First-principles data

cyclo[CCHCHCHCHCH]* + * → cyclo[CCCHCHCHCH]* + H* over Ru(10$\bar{1}$5) / RPBE//rev-vdW-DF2 (remark: not checked against measurements) / surface reaction energy ΔE, each adsorbate in its own cell: 0.03 eV
surface reaction MoOF$_4$(ads) + SiH$_3$(ads) → MoOF$_3$(ads) + SiH$_3$F(ads) on Mo(110) / optB88-vdW//rev-vdW-DF2 (remark: this method puts whole depositions too far uphill) / surface reaction energy ΔE, each adsorbate in its own cell: -0.73 eV